Formula	System	Method	Remark	Result
amorphous In-Ga-Zn-O (In:Ga:Zn = 3:1:2)	O atom (bonded to 2 In and 1 Ga; 3.48 Å from the defect) at interstitial H (charge +1; as a hydroxyl; nearest metals Zn at 2.3 Å, Zn at 2.5 Å, Zn at 2.8 Å, Ga at 3.1 Å and Zn at 3.1 Å)	LAK on r²SCAN geometries	such values missed their lab check; a learned potential made the glass	C_Q(¹⁷O) 3.08 MHz
amorphous Ga-Zn-O with Ga:Zn = 5:1	O atom (bonded to 2 Ga; 1.32 Å from the defect) at an O vacancy with two H 2.7 and 4.2 Å away (charge +2; as one H on metal and a hydroxyl; the missing O was bonded to 3 Ga; the metals nearest to the vacant site are Ga at 2.0 Å, Ga at 2.1 Å, Ga at 2.4 Å, Ga at 2.8 Å and Ga at 3.4 Å)	HSE06 on r²SCAN geometries	such values missed their lab check; a learned potential made the glass	C_Q(¹⁷O) 5.08 MHz
amorphous In-Zn oxide (In:Zn = 1:2)	O atom (bonded to 1 In and 3 Zn; 3.81 Å from the defect) at an O vacancy (charge +2; the missing O was bonded to 2 In and 2 Zn; nearest metals In at 2.4 Å, In at 2.4 Å, Zn at 2.5 Å, Zn at 2.5 Å and Zn at 2.8 Å)	LAK on r²SCAN geometries	such values missed their lab check; a learned potential made the glass; includes a lasting rearrangement of the glass	C_Q(¹⁷O) -1.98 MHz
amorphous In-Ga-Zn oxide (In:Ga:Zn = 10:1:1)	O atom (bonded to 3 In and 1 Ga; 2.74 Å from the defect) at an O vacancy holding two H (charge +2; as one H on metal and a hydroxyl; the missing O was bonded to 2 Ga and 1 Zn; nearest metals Ga at 1.8 Å, Zn at 1.9 Å, Ga at 2.8 Å, Ga at 3.2 Å and In at 3.5 Å)	LAK on r²SCAN geometries	such values missed their lab check; a learned potential made the glass	C_Q(¹⁷O) -2.54 MHz
amorphous In-Ga oxide (In:Ga = 3:1)	O atom (bonded to 2 In and 1 Ga; 3.16 Å from the defect) at interstitial H (charge -1; as H on metal; nearest metals In at 1.8 Å, In at 2.1 Å, In at 2.3 Å, In at 2.8 Å and In at 3.5 Å)	HSE06 on r²SCAN geometries	such values missed their lab check; a learned potential made the glass; usually not the lowest form at this charge	C_Q(¹⁷O) 5.99 MHz
amorphous In-Ga-Zn-O (In:Ga:Zn = 3:2:1)	O atom (neighbours Ga at 1.83 Å (which has 4 O), Zn at 1.92 Å (4 O), In at 2.12 Å (5 O); 2.49 Å from the defect) at an O vacancy with one H 2.4 Å away (charge -1; as H on metal; the missing O was bonded to 1 In, 1 Ga and 2 Zn; the metals nearest to the vacant site are In at 1.7 Å, In at 1.9 Å, Ga at 2.5 Å, In at 2.5 Å and In at 3.4 Å)	HSE06 on r²SCAN geometries	such values missed their lab check; a learned potential made the glass; it may ionize in a larger cell; metals trap two of the electrons, and in HSE06 such forms are almost never as stable as charge +1	C_Q(¹⁷O) 3.67 MHz; quadrupolar asymmetry 0.71
amorphous In-Ga-Zn-O (In:Ga:Zn = 4:1:1)	O atom (bonded to 3 In; 3.45 Å from the defect) at an O vacancy holding one H (charge -1; as H on metal; the missing O was bonded to 4 In; nearest metals In at 1.6 Å, In at 2.0 Å, In at 2.3 Å, In at 2.7 Å and In at 3.8 Å)	HSE06 on r²SCAN geometries	such values missed their lab check; a learned potential made the glass; it may ionize in a larger cell; metals trap two of the electrons, and in HSE06 such forms are almost never as stable as charge +1	C_Q(¹⁷O) 5.14 MHz
amorphous In-Ga-O with In:Ga = 1:2	O atom (bonded to 1 In and 2 Ga; to 3 Ga without the defect; 3.89 Å from the defect) at an O vacancy (charge 0; the missing O was bonded to 2 In and 1 Ga; nearest metals Ga at 1.6 Å, In at 1.7 Å, In at 2.7 Å, In at 2.9 Å and Ga at 3.4 Å)	HSE06 on r²SCAN geometries	such values missed their lab check; a learned potential made the glass; the sign means little, as η is near 1	C_Q(¹⁷O) -4.07 MHz
amorphous In-Ga-Zn oxide (In:Ga:Zn = 5:1:6)	O atom (bonded to 4 In; 3.80 Å from the defect) at an O vacancy with one H 2.0 Å away (charge -1; as H on metal; the missing O was bonded to 1 In, 1 Ga and 1 Zn; the metals nearest to the vacant site are Zn at 1.6 Å, Ga at 1.7 Å, In at 2.3 Å, Zn at 3.4 Å and In at 3.4 Å)	HSE06 on r²SCAN geometries	such values missed their lab check; a learned potential made the glass; it may ionize in a larger cell; metals trap two of the electrons, and in HSE06 such forms are almost never as stable as charge +1	C_Q(¹⁷O) 2.13 MHz
amorphous In-Zn-O with In:Zn = 2:1	O atom (bonded to 4 Zn; 2.73 Å from the defect) at interstitial H (charge -1; as H on metal; nearest metals Zn at 1.6 Å, Zn at 2.2 Å, Zn at 2.7 Å, In at 2.8 Å and Zn at 3.0 Å)	HSE06 on r²SCAN geometries	such values missed their lab check; a learned potential made the glass; usually not the lowest form at this charge; includes a lasting rearrangement of the glass; the sign means little, as η is near 1	C_Q(¹⁷O) 1.65 MHz
amorphous In-Ga oxide (In:Ga = 2:1)	O atom (bonded to 3 In; 3.15 Å from the defect) at an O vacancy holding one H (charge -1; as H on metal; the missing O was bonded to 2 In and 1 Ga; nearest metals Ga at 1.9 Å, In at 2.1 Å, In at 2.3 Å, In at 3.2 Å and Ga at 3.3 Å)	HSE06 on r²SCAN geometries	such values missed their lab check; a learned potential made the glass; metals trap two of the electrons, and in HSE06 such forms are almost never as stable as charge +1	C_Q(¹⁷O) 3.38 MHz
amorphous In-Ga-Zn-O (In:Ga:Zn = 2:1:2)	O atom (bonded to 2 In, 1 Ga and 1 Zn; 3.79 Å from the defect) at an O vacancy (charge 0; the missing O was bonded to 1 In, 1 Ga and 1 Zn; nearest metals Ga at 1.7 Å, Zn at 1.8 Å, Zn at 2.6 Å, In at 2.9 Å and Ga at 3.7 Å)	HSE06 on r²SCAN geometries	such values missed their lab check; a learned potential made the glass	C_Q(¹⁷O) -3.00 MHz
amorphous Ga-Zn oxide (Ga:Zn = 2:1)	O atom (bonded to 1 Ga and 2 Zn; 3.97 Å from the defect) at interstitial H (charge +1; as a hydroxyl; nearest metals Ga at 2.3 Å, Ga at 2.4 Å, Ga at 2.6 Å, Zn at 2.6 Å and Zn at 3.0 Å)	LAK on r²SCAN geometries	such values missed their lab check; a learned potential made the glass	C_Q(¹⁷O) 4.62 MHz
amorphous In-Ga-O with In:Ga = 1:5	O atom (bonded to 1 In and 2 Ga; 3.52 Å from the defect) at interstitial H (charge +1; as a hydroxyl; nearest metals Ga at 2.3 Å, Ga at 2.5 Å, In at 2.5 Å, Ga at 2.6 Å and Ga at 3.0 Å)	LAK on r²SCAN geometries	such values missed their lab check; a learned potential made the glass	C_Q(¹⁷O) 5.88 MHz
amorphous In-Ga-Zn-O (In:Ga:Zn = 1:4:1)	O atom (bonded to 2 Ga and 1 Zn; 3.19 Å from the defect) at an O vacancy (charge 0; the missing O was bonded to 3 Ga; nearest metals Ga at 1.4 Å, Ga at 1.7 Å, Ga at 2.4 Å, Ga at 3.5 Å and In at 3.6 Å)	LAK on r²SCAN geometries	such values missed their lab check; a learned potential made the glass	C_Q(¹⁷O) -4.82 MHz
amorphous In-Ga oxide (In:Ga = 1:1)	O atom (bonded to 2 In and 1 Ga; 2.84 Å from the defect) at an O vacancy (charge +2; the missing O was bonded to 2 In and 1 Ga; nearest metals In at 1.9 Å, In at 2.3 Å, Ga at 2.6 Å, Ga at 3.1 Å and In at 3.2 Å)	HSE06 on r²SCAN geometries	such values missed their lab check; a learned potential made the glass	C_Q(¹⁷O) 4.45 MHz
amorphous Ga-Zn oxide (Ga:Zn = 1:5)	O atom (bonded to 4 Zn; 3.26 Å from the defect) at interstitial H (charge -1; as a hydroxyl; nearest metals Zn at 2.5 Å, Zn at 2.5 Å, Zn at 2.8 Å, Zn at 2.9 Å and Ga at 3.0 Å)	LAK on r²SCAN geometries	such values missed their lab check; a learned potential made the glass; metals trap two of the electrons, and in HSE06 such forms are almost never as stable as charge +1; includes a lasting rearrangement of the glass	C_Q(¹⁷O) 2.10 MHz
amorphous In-Ga-Zn-O (In:Ga:Zn = 2:1:3)	O atom (neighbours Zn at 1.98 Å (which has 4 O), In at 2.08 Å (5 O), Zn at 2.28 Å (5 O), In at 2.30 Å (5 O); 2.66 Å from the defect) at interstitial H (charge -1; as H on metal; nearest metals Zn at 1.6 Å, In at 1.9 Å, In at 3.1 Å, In at 3.3 Å and Zn at 3.5 Å)	DFT-r2SCAN	such values missed their lab check; a learned potential made the glass; usually not the lowest form at this charge	C_Q(¹⁷O) 4.10 MHz; quadrupolar asymmetry 0.12
amorphous In-Ga-Zn-O (In:Ga:Zn = 2:1:1)	O atom (bonded to 2 In, 1 Ga and 1 Zn; 2.38 Å from the defect) at an O vacancy holding one H (charge -1; as H on metal; the missing O was bonded to 1 In, 2 Ga and 1 Zn; nearest metals Ga at 1.6 Å, Ga at 1.6 Å, Zn at 2.1 Å, In at 2.1 Å and In at 3.7 Å)	DFT-r2SCAN	such values missed their lab check; a learned potential made the glass; it may ionize in a larger cell; metals trap two of the electrons, and in HSE06 such forms are almost never as stable as charge +1	C_Q(¹⁷O) -1.26 MHz; quadrupolar asymmetry 0.43
amorphous In-Zn-O with In:Zn = 1:1	O atom (bonded to 3 In and 1 Zn at 1.98 to 2.45 Å), defect-free, quenched sample 5	LAK on r²SCAN geometries	such values missed their lab check; a learned potential made the glass; the sign means little, as η is near 1	C_Q(¹⁷O) -2.00 MHz
amorphous In-Ga-Zn-O (In:Ga:Zn = 1:2:1)	O atom (bonded to 1 In, 2 Ga and 1 Zn; 3.18 Å from the defect) at an O vacancy (charge +2; the missing O was bonded to 1 In and 2 Ga; nearest metals Ga at 2.0 Å, In at 2.4 Å, Ga at 3.0 Å, Ga at 3.1 Å and Ga at 3.2 Å)	HSE06 on r²SCAN geometries	such values missed their lab check; a learned potential made the glass	C_Q(¹⁷O) 2.56 MHz
amorphous In-Zn-O with In:Zn = 1:3	O atom (bonded to 4 Zn; 3.74 Å from the defect) at an O vacancy holding one H (charge +1; as H on metal; the missing O was bonded to 1 In and 3 Zn; nearest metals In at 1.8 Å, Zn at 2.1 Å, Zn at 2.2 Å, Zn at 2.2 Å and In at 3.3 Å)	HSE06 on r²SCAN geometries	such values missed their lab check; a learned potential made the glass; the sign means little, as η is near 1	C_Q(¹⁷O) 1.18 MHz
amorphous Ga-Zn oxide (Ga:Zn = 1:1)	O atom (bonded to 3 Ga at 1.85 to 1.98 Å), defect-free, quenched sample 5	LAK on r²SCAN geometries	such values missed their lab check; a learned potential made the glass	C_Q(¹⁷O) 5.10 MHz
amorphous Ga2O3	O atom (of a hydroxyl; neighbours Ga at 1.88 Å (which has 4 O), Ga at 1.96 Å (6 O); H at 0.978 Å; 0.98 Å from the defect) at interstitial H (charge +1; as a hydroxyl; nearest metals Ga at 2.4 Å, Ga at 2.5 Å, Ga at 2.5 Å, Ga at 2.6 Å and Ga at 3.0 Å)	HSE06 on r²SCAN geometries	such values missed their lab check; a learned potential made the glass; the sign means little, as η is near 1	C_Q(¹⁷O) 6.42 MHz; quadrupolar asymmetry 0.78